First-principles data

Crystal	System	Theory	Remark	Distance from the attacked C to the double bond's other C [Å]	d(C–O) between the attacked atom and the O from the molecule [Å]	Distance d(O–H) between the molecule's O and the H being transferred [Å]	Distance from the double bond's other C to the transferred H [Å]
amorphous hydrogenated carbon (a-C:H) containing 36 at.% hydrogen (C96H54 model)	reaction C=C + H2O → C(OH)-CH of one molecule with one C=C bond, at one 1.37 Å bond picked for a low product, with the attacked C bonded to 1 H and 2 C, and the double bond's other C to 3 C at angles of 108° and 127° to the bond, in the product	r2SCAN+rVV10	the glass is a bond-switching model	1.64	1.41	2.51	1.07